the reaction WOCl4(g) + 2 H2O(g) → W(s) + 3/2 O2(g) + 4 HCl(g) | ωB97M(2) with measured sublimation enthalpies (remark: the same calculation in ωB97M-V missed its lab check) | ΔH(298 K) of reaction: 8.37 eV
the reaction Ni(acac)2(g) + CH3OH(g) → Ni(s) + 2 Hacac(g) + HCHO(g), Hacac: acetylacetone (enol), acac: acetylacetonate | CCSD(T) with measured sublimation enthalpies | ΔH(298 K) of reaction: 0.83 eV
reaction TiCpCl3(g) + 3 SiH4(g) → TiSi2(s) + CpH(g) + SiCl2(g) + 5 H2(g) + HCl(g) | CCSD(T) with measured sublimation enthalpies and rev-vdW-DF2's formation energy of the solid | ΔH(298 K) of reaction: 2.30 eV
deposition of solid Mo from gaseous MoF6 and SiH4 by MoF6 + 3 SiH4 → Mo + 3 SiF2 + 6 H2, with all other species gaseous | ωB97M(2) with measured sublimation enthalpies (remark: the same calculation in ωB97M-V missed its lab check) | ΔH(298 K) of reaction: -3.53 eV
reaction Co(acac)2(g) + 9/5 SiH4(g) → Co(s) + 9/5 SiH3OC(CH3)(CHC(CH3)(O))(g) + 1/5 CO2(g) + 4/5 CH4(g), acac: acetylacetonate | ωB97M-V with measured sublimation enthalpies (remark: this method missed its lab check) | ΔH(298 K) of reaction: -1.46 eV